AlHf2N4Y3 [Cm] / HSEsol (remark: doubtful: it includes the strain energy of another functional's geometry) / energy of mixing ΔE_mix (reference states: Al2HfN2 and Y2HfN2, both in space group R-3m): 25.61 meV atom⁻¹
AlHfN2Y [C2/m] / optB86b-vdW (remark: doubtful: it includes the strain energy of another functional's geometry) / energy of mixing ΔE_mix (reference states: Al2HfN2 and Y2HfN2, both in space group R-3m): -56.64 meV atom⁻¹
Al3Hf2N4Y [Cm] / r2SCAN+D3(BJ) (remark: doubtful: two programs disagree under rVV10) / energy of mixing ΔE_mix (reference states: Al2HfN2 and Y2HfN2, both in space group R-3m): 72.69 meV atom⁻¹